Simulation summary

Task: estimate the LDA on r2SCAN geometries result for slip by [010] on (001) in NiSi [Pnma] (between atomic planes 0.93 Å apart, axes b < a < c) (remark: not checked against measurements).
Answer: unstable SFE with out-of-plane relaxation only 2038 mJ/m²

Task: estimate the LDA on r2SCAN geometries result for 1/2[1-10](111) slip in InAs [F-43m, #216] (shuffle set, normal strain of +3% (positive = tensile), energies as enthalpies at that constant normal stress) (remark: not checked against measurements).
Answer: γ_usf, relaxed parallel as well as perpendicular to the slip plane 738 mJ/m²

Q: What does RPBE on r2SCAN geometries give for 1/2[11-1](112) slip in CoAl [Pm-3m, #221] (remark: not checked against measurements)?
A: The unstable SFE with out-of-plane relaxation only is 1281 mJ/m² and the γ-surface energy at the full slip vector, atoms relaxed only perpendicular to the slip plane is 1348 mJ/m².

Q: What does r2SCAN give for slip by 1/6[11-2] on (111) in Cu3Au [Pm-3m] (between atomic planes 2.19 Å apart, under 2% compressive biaxial strain in the plane) (remark: not checked against measurements)?
A: The unstable SFE with out-of-plane relaxation only is 177 mJ/m², the normalized displacement at the GSFE curve maximum, with atoms relaxed only normal to the fault plane is 0.63, the ideal shear strength (atoms relaxed only normal to the slip plane) is 2.88 GPa and the γ-surface energy at the full slip vector, atoms relaxed only perpendicular to the slip plane is 161 mJ/m².

Q: What does PBEsol on r2SCAN geometries give for slip by 1/6[11-2] on (111) in BP [F-43m] (in the glide set, beside an intrinsic fault, as in twinning) (remark: not checked against measurements)?
A: The unstable stacking fault energy γ_usf relative to the perfect crystal, relaxed only along the fault normal is 2786 mJ/m² and the GSFE at full slip relative to the perfect crystal, out-of-plane relaxation only is 6.2 mJ/m².

Q: What does PBEsol on r2SCAN geometries give for 1/3[1-100](0001) slip in SiC [P63mc, #186] (6H polytype, glide set, n = 10×10²⁰ cm⁻³ (free electrons)) (remark: not checked against measurements)?
A: The unstable SFE with out-of-plane relaxation only is 2925 mJ/m² and the γ-surface energy at the full slip vector, atoms relaxed only perpendicular to the slip plane is -22.0 mJ/m².

Task: estimate the LDA on r2SCAN geometries result for slip by [100] on (010) in TiSi [Pnma] (between atomic planes 1.82 Å apart, axes b < c < a) (remark: not checked against measurements).
Answer: unstable SFE with out-of-plane relaxation only 2463 mJ/m²

Q: What does r2SCAN give for 1/6[11-2](111) slip in CuAu [P4/mmm, #123] (remark: not checked against measurements; the energy rises all the way to the end)?
A: The unstable SFE with out-of-plane relaxation only is 215 mJ/m² and the normalized displacement at the GSFE curve maximum, with atoms relaxed only normal to the fault plane is 1.

Q: What does PBEsol on r2SCAN geometries give for 1/6[11-2](111) slip in AlAs [F-43m, #216] (glide set, p = 2×10²⁰ cm⁻³) (remark: not checked against measurements)?
A: The unstable SFE with out-of-plane relaxation only is 1199 mJ/m² and the γ-surface energy at the full slip vector, atoms relaxed only perpendicular to the slip plane is 16.7 mJ/m².

Q: What does r2SCAN give for 1/6[11-2](111) slip in Al [Fm-3m, #225] (3% tensile strain normal to the plane, including the work done against the constant normal stress) (remark: not checked against measurements)?
A: The unstable SFE with out-of-plane relaxation only is 179 mJ/m², the normalized displacement at the GSFE curve maximum, with atoms relaxed only normal to the fault plane is 0.63, the ideal shear strength (atoms relaxed only normal to the slip plane) is 2.76 GPa and the γ-surface energy at the full slip vector, atoms relaxed only perpendicular to the slip plane is 135 mJ/m².

Task: estimate the r2SCAN result for 1/6[11-2](111) slip in Pd [Fm-3m, #225] (biaxially compressed by 2% in the plane) (remark: not checked against measurements).
Answer: unstable SFE with out-of-plane relaxation only 194 mJ/m², normalized displacement at the GSFE curve maximum, with atoms relaxed only normal to the fault plane 0.6, ideal shear strength (atoms relaxed only normal to the slip plane) 3.27 GPa and γ-surface energy at the full slip vector, atoms relaxed only perpendicular to the slip plane 135 mJ/m²

Task: estimate the HSE06 on r2SCAN geometries result for slip by 1/2[1-10] on (111) in GaAs [F-43m] (in the shuffle set, with 2×10²⁰ free electrons per cm³) (remark: not checked against measurements).
Answer: unstable SFE with out-of-plane relaxation only 1278 mJ/m²

Q: What does LDA on r2SCAN geometries give for 1/2[1-10](111) slip in BN [F-43m, #216] (shuffle set, normal strain of +3% (positive = tensile), energies as enthalpies at that constant normal stress) (remark: not checked against measurements; the crystal is soft or unstable, so it depends on the cell's height)?
A: The γ_usf, relaxed parallel as well as perpendicular to the slip plane is 6070 mJ/m².

Q: What does r2SCAN give for slip by 1/6[11-2] on (111) in ZnS [F-43m] (in the glide set, with 2×10²⁰ free electrons per cm³) (remark: not checked against measurements)?
A: The unstable SFE with out-of-plane relaxation only is 771 mJ/m², the normalized displacement at the GSFE curve maximum, with atoms relaxed only normal to the fault plane is 0.5, the ideal shear strength (atoms relaxed only normal to the slip plane) is 11.72 GPa and the γ-surface energy at the full slip vector, atoms relaxed only perpendicular to the slip plane is 14.2 mJ/m².

Q: What does HSE06 on r2SCAN geometries give for 1/6[11-2](111) slip in GaP [F-43m, #216] (slip between the narrowly spaced planes (glide set), biaxial in-plane strain of +2%) (remark: not checked against measurements)?
A: The unstable SFE with out-of-plane relaxation only is 1328 mJ/m² and the γ-surface energy at the full slip vector, atoms relaxed only perpendicular to the slip plane is 49.1 mJ/m².

Q: What does r2SCAN give for 1/3[1-100](0001) slip in Zn [P63/mmc, #194] (remark: not checked against measurements)?
A: The unstable SFE with out-of-plane relaxation only is 161 mJ/m², the normalized displacement at the GSFE curve maximum, with atoms relaxed only normal to the fault plane is 0.63, the ideal shear strength (atoms relaxed only normal to the slip plane) is 2.83 GPa and the γ-surface energy at the full slip vector, atoms relaxed only perpendicular to the slip plane is 127 mJ/m².

Q: What does RPBE on r2SCAN geometries give for 1/3[2-1-10](0001) slip in Y [P63/mmc, #194] (remark: not checked against measurements)?
A: The unstable SFE with out-of-plane relaxation only is 361 mJ/m².

Task: estimate the r2SCAN result for 1/3[-1-123](11-22) slip in Ru [P63/mmc, #194] (remark: not checked against measurements).
Answer: γ_usf, relaxed parallel as well as perpendicular to the slip plane 2232 mJ/m² and normalised shear displacement at the peak of the γ-line, relaxed laterally and along the normal 0.71

Q: What does PBEsol on r2SCAN geometries give for 1/2[1-10](111) slip in GaN [F-43m, #216] (shuffle set) (remark: not checked against measurements)?
A: The unstable SFE with out-of-plane relaxation only is 2346 mJ/m².

Task: estimate the r2SCAN result for slip by 1/2[1-11] on (110) in W [Im-3m] (under 2% compressive biaxial strain in the plane) (remark: not checked against measurements).
Answer: unstable SFE with out-of-plane relaxation only 1880 mJ/m², normalized displacement at the GSFE curve maximum, with atoms relaxed only normal to the fault plane 0.5 and ideal shear strength (atoms relaxed only normal to the slip plane) 22.43 GPa

Task: estimate the r2SCAN result for slip by 1/2[1-10] on (111) in TiAl [P4/mmm] (under 3% tensile strain along the plane's normal, counting the work against that constant stress) (remark: not checked against measurements; a lower, probably false magnetic state was set aside).
Answer: γ_usf, relaxed parallel as well as perpendicular to the slip plane 546 mJ/m² and normalised shear displacement at the peak of the γ-line, relaxed laterally and along the normal 0.34

Task: estimate the RPBE on r2SCAN geometries result for shear displacement by [001] across the (110) plane in Mo [Im-3m, #229] (remark: not checked against measurements).
Answer: unstable SFE with out-of-plane relaxation only 2416 mJ/m²

Q: What does r2SCAN give for shear displacement by [100] across the (001) plane in GeO2 [P42/mnm, #136] (cut between adjacent atomic planes with a spacing of 1.44 Å) (remark: not checked against measurements; the crystal came apart on this path, so it's no barrier to slip)?
A: The γ_usf, relaxed parallel as well as perpendicular to the slip plane is 4774 mJ/m² and the normalised shear displacement at the peak of the γ-line, relaxed laterally and along the normal is 0.5.

Task: estimate the LDA on r2SCAN geometries result for 1/2[1-10](111) slip in CdTe [F-43m, #216] (glide-type plane, not shuffle) (remark: not checked against measurements).
Answer: unstable SFE with out-of-plane relaxation only 1805 mJ/m²

Q: What does r2SCAN give for 1/2[1-10](110) slip in TiC [Fm-3m, #225] (remark: not checked against measurements)?
A: The unstable SFE with out-of-plane relaxation only is 2409 mJ/m², the normalized displacement at the GSFE curve maximum, with atoms relaxed only normal to the fault plane is 0.5 and the ideal shear strength (atoms relaxed only normal to the slip plane) is 26.64 GPa.

Q: What does LDA on r2SCAN geometries give for 1/3[1-100](0001) slip in ZnO [P63mc, #186] (glide set, free-electron concentration of 10×10²⁰ cm⁻³) (remark: not checked against measurements)?
A: The unstable SFE with out-of-plane relaxation only is 1054 mJ/m² and the γ-surface energy at the full slip vector, atoms relaxed only perpendicular to the slip plane is 41.9 mJ/m².

Q: What does LDA on r2SCAN geometries give for 1/2[1-10](111) slip in Ge [Fd-3m, #227] (shuffle-set slip, 10×10²⁰ valence-band holes per cubic centimeter) (remark: not checked against measurements)?
A: The γ_usf, relaxed parallel as well as perpendicular to the slip plane is 1197 mJ/m².

Q: What does HSE06 on r2SCAN geometries give for 1/2[1-10](111) slip in BeTe [F-43m, #216] (glide-type plane, not shuffle) (remark: not checked against measurements)?
A: The γ_usf, relaxed parallel as well as perpendicular to the slip plane is 873 mJ/m².

Task: estimate the LDA on r2SCAN geometries result for 1/2[11-1](011) slip in In [I4/mmm, #139] (remark: not checked against measurements).
Answer: γ_usf, relaxed parallel as well as perpendicular to the slip plane 82.8 mJ/m²

Task: estimate the HSE06 on r2SCAN geometries result for slip by 1/2[1-10] on (110) in InP [F-43m] (remark: not checked against measurements).
Answer: γ_usf, relaxed parallel as well as perpendicular to the slip plane 1236 mJ/m²

Q: What does LDA on r2SCAN geometries give for 1/3[-1-123](11-22) slip in Be [P63/mmc, #194] (remark: not checked against measurements)?
A: The unstable SFE with out-of-plane relaxation only is 2140 mJ/m².

Q: What does LDA on r2SCAN geometries give for 1/2[1-11](110) slip in MoSi2 [I4/mmm, #139] (interlayer gap 2.28 Å at the cut, equibiaxial compressive strain of 2% within the slip plane) (remark: not checked against measurements)?
A: The unstable SFE with out-of-plane relaxation only is 2520 mJ/m².